Task: estimate the r2SCAN on r2SCAN+rVV10 geometries result for germanium-doped 2H-WSe2 (P63/mmc) at a doping level of 6.7×10²⁰ atoms/cm³ (2.08% Se-site substitution) (bulk layered structure, periodically repeated neutral impurities, r2SCAN+rVV10 lattice of the pure host, spin-orbit coupling not included) (remark: not checked against measurements; the valence band edge is ill-defined).
Answer: computed mean in-gap impurity-band position ⟨EIB⟩ − E_VBM 0.42 eV, computed E_min − E_VBM for the impurity band in the gap 0.36 eV, computed top of the impurity band in the band gap, measured from the valence band maximum 0.55 eV, in-gap impurity band (IB) occupancy 0.0 %, degree of localisation on Ge of the impurity band in the gap 31 % and total projected weight of the in-gap impurity states on Ge's neighbors 24 %

Q: What does HSE06 on r2SCAN geometries give for diamond:Te (Fd-3m host, 1.56% Te occupancy of the C sites, 2.8×10²¹ dopants per cm³) (ordered doping, neutral 3m-symmetry centers, lattice parameters constrained to undoped r2SCAN values, excluding spin-orbit coupling) (remark: not checked against measurements; another form is close in energy, and other methods may prefer it)?
A: The computed mean in-gap impurity-band position ⟨EIB⟩ − E_VBM is 4.06 eV, the computed E_min − E_VBM for the impurity band in the gap is 3.56 eV, the computed top of the impurity band in the band gap, measured from the valence band maximum is 4.25 eV, the in-gap impurity band (IB) occupancy is 100 %, the degree of localisation on Te of the impurity band in the gap is 37 % and the total projected weight of the in-gap impurity states on Te's neighbors is 33 %.